Simulation summary

AM05 predicts that orthorhombic CoNi3O4 (Cmmm, #65) has a net spin moment of 0.84 μB per atom.

r²SCAN predicts that TlPbI3 (Pm-3m) has a direction-averaged hole mass mh (harmonic mean) of 0.140 m₀.